Simulation summary

Formula & Space group & Theory & Mean Bader atomic volume of iron [Å^3] & Mean Bader atomic volume of germanium [Å^3] \\
\hline
Fe4Ge & P-1 & r2SCAN & 11.4 & 14.9 \\